{"compound": "AgAl6 intermetallic", "space_group": "R-3", "method": "r2SCAN", "density of states within about 0.4 eV of the Fermi energy [states/eV per atom]": 0.355}